DFT (LDA) predicts that the 8-formula-unit perovskite SrTiO3 cell containing 1 La and 1 Li in place of Sr atoms (lowest arrangement found, stress-free, space group Amm2, pseudocubic axes a ≤ b ≤ c) (remark: the same calculation in r2SCAN+rVV10 missed its lab check; the cell is polar, so this may be a frozen ferroelectric's response; omits the quantum motion that keeps real SrTiO3 non-polar) has a soft-mode frequency along a of 124 cm-1, a soft-mode frequency along b of 146 cm-1, a soft-mode frequency along c of 146 cm-1, a soft-mode share of the ionic permittivity along a of 0.17, a soft-mode share of the ionic permittivity along b of 0.14 and a soft-mode share of the ionic permittivity along c of 0.14. r²SCAN + Landauer transport predicts that Al substituting for Cu at the (112)[1-10] symmetric tilt grain boundary in θ-CuAl2 (1.21 solute atoms per nm²) (remark: this method missed its lab check on pure metals' clean boundaries; may include another fault beside the boundary; a lower structure may exist; may not be converged) has a specific resistance added to the clean boundary's of 0.021 fΩ m², a specific resistance of 0.609 fΩ m², a mean electron reflection probability of 37.7 % and a Landauer conductance per area of 0.6195 ×10¹⁵ S/m². B3LYP-D4/C-PCM gives the first transition state (TS1) for OH⁻ attack on Si(OH)F2-OSiH3 (a cluster representing SiO2) leading to Si–O bond rupture in water (3 further explicit waters, etchant at 1 mol/L, associative path; at this point: Si-O forms and 2 H transfers) a Si-O distance (bond to the leaving group) of 1.629 Å, a magnitude of the imaginary frequency of 194 cm-1, a Si-O distance (forming bond) of 2.206 Å and an angle between the forming bond and the bond to the leaving group of 84 degrees. RPBE//r²SCAN+rVV10 predicts that the reaction Sc(CH3)* + 2 F* → Sc vacancy + ScF2(CH3)(g) at a top Sc atom (originally bonded to 6 F) on ScF3(100) at its sixfold site (1.62 nm² cell) (remark: not checked against measurements; includes a rearrangement of the surface; the vacancy's form may be peculiar to r2SCAN+rVV10) has a desorption energy of the etch product of 4.15 eV. ωB97M-V//ωB97X-D3(BJ) predicts that gaseous Hf(OMe)4(PH3) (name: tetramethoxo(phosphine)hafnium) (remark: not checked against measurements) has a vertical ionization energy of 9.30 eV and an adiabatic ionization energy (the cation is rearranged) of 7.64 eV. DFT (LDA) gives 3.12 cat.% La + 3.12 cat.% Sc co-doped tetragonal HfO2 (P42/nmc) with compensating O vacancies on 1.56% of O sites (stress-free, one quasi-random Hf30LaScO63 cell) (remark: not checked against measurements; the tetragonal cell is distorted, and is tetragonal only on average) a shortest edge of the pseudocubic cell of 5.037 Å, a middle edge of the pseudocubic cell of 5.039 Å and a longest edge of the pseudocubic cell of 5.097 Å. DFT-r2SCAN predicts that interstitial O in amorphous In-Zn oxide (In:Zn = 2:1) (at a site where it rests at charge 0 as a peroxide ion, with O bonded to Zn at 2.08 Å, In at 2.18 Å, In at 2.44 Å, and O bonded to In at 2.26 Å, In at 2.27 Å) (remark: a learned potential made the glass; not checked against measurements, and a related check on crystals missed; a single hole may be bound too weakly; one site in one model; includes a lasting rearrangement of the glass) has an effective correlation energy U of -0.19 eV. harmonic transition-state theory on rev-vdW-DF2 gives NH3* + Cl* → NH2* + HCl* on NiSi(111) (Ni/Si termination) (remark: this method missed its lab check on barriers) a log10 of the forward rate constant in s⁻¹ (200 °C, per site at unit coverages) of 0.4, a log10 of the forward rate constant in s⁻¹ (300 °C, per site at unit coverages) of 2.8, a log10 of the forward rate constant in s⁻¹ (400 °C, per site at unit coverages) of 4.6 and a log10 of the backward rate constant in s⁻¹ (300 °C, per site at unit coverages) of 12.2. RPBE//rev-vdW-DF2 predicts that ScCp2Cl adsorbed on Al/Sc-terminated Al3Sc(111) (remark: the same calculation in rev-vdW-DF2 missed its lab check) has an adsorption energy (negative if bound) of -0.16 eV and a formation energy (against Sc(s), CH4(g), HCl(g) and H2(g)) of 8.98 eV. PBE0-D3(BJ)//ωB97X-D3(BJ) gives the gas-phase dissociative ionization e⁻ + Hf(vinyl)(OMe)3 → Hf(OMe)3⁺ + C2H3 + 2 e⁻ (remark: not checked against measurements) a thermochemical threshold energy at 0 K of 9.58 eV. r²SCAN+rVV10 gives a surface W atom (bonded to 10 W, and to C of the adsorbate; 0.1 Å above the adsorbate-free surface's top heavy atom; one of 3 alike) beside reacted CoCp(CO)2 (split into C6H5CoO (on W) and CO (on W)) on bare (110)-oriented tungsten surface (coverage 0.88 per nm²) (remark: other products may be lower) a shortest bond length W-W of 2.67 Å, a longest bond length W-W of 3.17 Å and a bond length W-C (to the adsorbate) of 2.01 Å. ωB97X-D3(BJ) gives gaseous Sn(OMe)2⁺ (doublet, rearranged, cation of: dimethoxotin) a Hirshfeld charge on the Sn atom of 0.86 e and a Hirshfeld spin population on the Sn atom of 0.03. transition-state theory on r²SCAN+rVV10 predicts that the reaction [C5HF6O2]* + Hf(NMe2)4 → NMe2* + [C5HF6O2]Hf(NMe2)3* (Hf(NMe2)4 = tetrakis(dimethylamido)hafnium) at a full inhibitor layer of hexafluoroacetylacetone (enol) (bound by Hhfac → C5HO2F6* + ½ H2; 2.5 per nm²) on Ru (0001), bare (1.57 nm² cell, gas at 10 Pa) (remark: not checked against measurements; from a constrained structure, not a true saddle; with estimated vibrations) has a log10 of the prefactor of the reaction from the adsorbed state in s⁻¹ (250 °C) of 8.6 and a log10 of the rate constant of the reaction from the adsorbed state in s⁻¹ (250 °C) of -19.0. r²SCAN-D4//ωB97X-D3(BJ) gives CHFI⁻ formation by electron attachment to gas-phase CHFClI with loss of a neutral chlorine atom (remark: not checked against measurements) a thermochemical threshold energy at 0 K of 1.87 eV. HISS gives a silicon–nitrogen divacancy in beta-Si3N4 (on the N site with 3 Si neighbours at a mean 1.73 Å, net spin 3 μB at charge +2 and 2 μB at charge +1) (remark: the same atoms are lower as another defect; the spin is unsure; this method missed its lab check) a transition level above valence band (+2/+1) of 0.95 eV and a transition level below conduction band (+2/+1) of 5.68 eV. r²SCAN+rVV10 gives the reaction PH3(g) → PH2* + H* (dissociative adsorption; PH2 goes to the Ga atom and H to the As atom) at two bonded surface atoms (bare Ga and bare As) on adsorbate-free In0.5Ga0.5As(110) (1.46 nm² cell) (remark: one random arrangement of the alloy) a P-Ga distance at the transition state (a bond that the reaction forms) of 2.37 Å, a H-As distance at the transition state (a bond that the reaction forms) of 1.73 Å, a P-H distance at the transition state (a bond that the reaction breaks) of 1.84 Å and a lower bound on the transition state's imaginary frequency of 850 cm-1.